Simulation summary

[LAK on r²SCAN geometries] amorphous oxide with a metal composition of In:Ga:Zn = 5:1:3, In atom (bonded to 5 O and 1 H; to 6 O without the defect; 2.05 Å from the defect) at an O vacancy holding one H (charge +1; as H on metal; the missing O was bonded to 3 In and 1 Zn; nearest metals Zn at 1.8 Å, In at 2.2 Å, In at 2.3 Å, In at 2.5 Å and In at 3.6 Å) (remark: such values missed their lab check, which had only other elements; a learned potential made the glass): quadrupole coupling C_Q of ¹¹⁵In = -228 MHz
[LAK on r²SCAN geometries] amorphous oxide with a metal composition of In:Ga:Zn = 1:1:4, Ga atom (bonded to 4 O; 3.05 Å from the defect) at interstitial H (charge -1; as a hydroxyl; nearest metals Zn at 2.4 Å, Zn at 2.6 Å, Zn at 2.6 Å, Ga at 2.7 Å and In at 2.7 Å) (remark: such values missed their lab check; a learned potential made the glass; the structure isn't a minimum in HSE06; it may ionize in a larger cell; metals trap two of the electrons, and in HSE06 such forms are almost never as stable as charge +1): quadrupole coupling C_Q of ⁷¹Ga = -15.9 MHz
[HSE06 + transition-state theory with a kT/h prefactor] Si DB with three Si nearest neighbours near the interface of Si(001)/SiO2/HfO2, 0.6 Å into the Si from interface 4, the lower (001) face of Si against SiO2, total charge 0, reaction: Si-H → bare Si + H on a nearby anion (remark: one path at one site in one model; this method missed its lab check): log10 of the zero-point-corrected forward rate per second (at 125 °C) = -16.0, log10 of the zero-point-corrected forward rate per second (at 400 °C) = -4.0
[r²SCAN + SOC + Boltzmann transport with a constant relaxation time] L12 Al3Zr, r2SCAN structure (remark: the same calculation in r2SCAN missed its lab check on Hall coefficients for a constant mean free path): ordinary weak-field Hall coefficient at 295 K (negative if electron-like) = -2.15 ×10⁻¹⁰ m³/C
[r²SCAN+rVV10] single Ti atom on freestanding pristine monolayer MoTe2 in the 1H phase, where it lands (remark: this method missed its lab check): distance from the sheet's mid-plane = 3.39 Å
[DFT-r2SCAN] amorphous InGaZnO4 (cooled at 3 K/ps), Zn atom (bonded to 4 O; 3.95 Å from the defect) at an O vacancy (charge 0; the missing O was bonded to 2 Ga and 1 Zn; nearest metals Zn at 1.4 Å, Ga at 1.6 Å, Ga at 2.6 Å, Ga at 3.2 Å and Zn at 3.5 Å) (remark: such values missed their lab check; a learned potential made the glass): quadrupole coupling C_Q of ⁶⁷Zn = 37.9 MHz, field-gradient asymmetry η = 0.15
[r²SCAN+rVV10//rev-vdW-DF2] (201)-oriented IrSi surface (space group Pnma, No. 62), outer planes as cut: Si/Ir/IrSi/IrSi at depths of 0.0/0.4/0.6/1.6 Å, axes: 5.6 × 3.3 × 6.3 Å (remark: not checked against measurements): surface energy = 2.96 J/m2
[PBEsol + Boltzmann transport with a constant mean free path] cubic Laves phase HfW2, r2SCAN structure (remark: not checked against measurements): transverse orbital magnetoresistance Δρ/ρ (averaged over three axes, with field times mean free path at 100 T nm) = 0.72 %, transverse orbital magnetoresistance Δρ/ρ (averaged over three axes, with field times mean free path at 1000 T nm) = 27 %, longitudinal orbital magnetoresistance Δρ/ρ (averaged over three axes, with field times mean free path at 100 T nm) = 0.11 %, longitudinal orbital magnetoresistance Δρ/ρ (averaged over three axes, with field times mean free path at 1000 T nm) = 4.2 %
[PBEsol on HSE06 geometries] alpha-quartz O2Si (space group P3221, No. 154), interstitial Ag atom, charge 0, spin 1/2, about C2 symmetry, nucleus: O with 2 Si at 1.60 to 1.63 Å, 3.68 Å from the atom with the most spin, mean of 2 alike (remark: this charge is never the stable one): isotropic ¹⁷O hyperfine coupling a = -10.1 MHz, axial ¹⁷O hyperfine coupling b (A∥ = a + 2b) = -1.37 MHz, quadrupole coupling eQVzz/h of ¹⁷O = -5.08 MHz, net spin on the atom (in its Voronoi cell) = 0.010 electrons
[HSE06 (partly with r²SCAN force constants) + T-matrix and Boltzmann transport] cubic AsB, substitutional S impurity at the As site, charge +1, no free-carrier scattering, 1e20 defects/cm³ (remark: the same calculation in r2SCAN missed its lab check on dopants that give free carriers): mean phonon-defect scattering rate (1.5 THz) = 0.075 ns⁻¹, mean phonon-defect scattering rate (2 THz) = 0.24 ns⁻¹, mean phonon-defect scattering rate (3 THz) = 1.2 ns⁻¹, mean phonon-defect scattering rate (4 THz) = 4.9 ns⁻¹, mean phonon-defect scattering rate (6 THz) = 34 ns⁻¹, mean phonon-defect scattering rate (8 THz) = 55 ns⁻¹
[ωB97M-V//ωB97X-D3(BJ)] Cl⁻ + ZrCl3·THF channel in gas-phase DEA to the adduct ZrCl4·THF, thf: tetrahydrofuran (remark: not checked against measurements): thermochemical threshold energy at 0 K = 1.13 eV
[LAK] Au7Rb4Sn2 (space group R-3m, No. 166), r2SCAN structure: ballistic conductance per area (across the (0001) plane) = 0.200 ×10¹⁵ S/m², ballistic conductance per area (across the (10-10) plane) = 0.147 ×10¹⁵ S/m², ballistic conductance per area (across the (11-20) plane) = 0.145 ×10¹⁵ S/m², ballistic conductance per area (across the (10-11) plane) = 0.149 ×10¹⁵ S/m²
[r²SCAN+rVV10] layered hexagonal (held flat) GaN with Sc on 29.2% of the cation sites, stress-free, one quasi-random Ga34Sc14N48 cell: mean Bader charge of Ga = 1.68 e, mean Bader charge of Sc = 1.90 e, mean Bader charge of N = -1.74 e
[transition-state theory on optB88-vdW//r²SCAN+rVV10] amorphous HfO2 with 6.7 OH/nm², reaction O-H* + MoCl5 → O-MoCl4* + HCl at a full inhibitor layer of ethanol (bound by EtOH + OH* → C2H5O* + H2O; 5.9 per nm²), 1.19 nm² cell, gas at 10 Pa (remark: not checked against measurements; from a constrained structure, not a true saddle; one patch of a glass that a learned potential made; with estimated vibrations): Arrhenius activation energy of the reaction from the adsorbed state (400 °C) = 1.05 eV, log10 of the rate constant of the reaction from the adsorbed state in s⁻¹ (400 °C) = 2.9, log10 of the reaction probability per collision (400 °C) = -8.0
[HSE06 on r²SCAN geometries] amorphous oxide with a metal composition of In:Ga:Zn = 10:1:1, O atom (bonded to 3 In and 1 Zn; 3.12 Å from the defect) at an O vacancy (charge 0; the missing O was bonded to 3 In; nearest metals In at 2.0 Å, In at 2.1 Å, In at 2.3 Å, In at 2.9 Å and Zn at 3.2 Å) (remark: such values missed their lab check; a learned potential made the glass; it may ionize in a larger cell): quadrupole coupling C_Q of ¹⁷O = -2.01 MHz
[transition-state theory on HSE06-D3(BJ)//r²SCAN+rVV10 with a CCSD(T) cluster correction] H-Si(110) surface with each top Si atom singly terminated, etch step (*Si)(*SiH)2SiH + H2O(g) + H2O(g) → (*Si)(*SiH)2Si(OH) + H2(g) + H2O(g) (H2O replacing H, with a second H2O as the proton's relay), 1.25 nm² cell (remark: r2SCAN+rVV10 missed its lab check on barriers): log10 of the rate constant of crossing the barrier in s⁻¹ (from the adsorbed state, 25 °C) = -18.4, log10 of the rate constant of crossing the barrier in s⁻¹ (from the adsorbed state, 250 °C) = -6.8, log10 of the rate constant of crossing the barrier in s⁻¹ (from the adsorbed state, 600 °C) = -0.7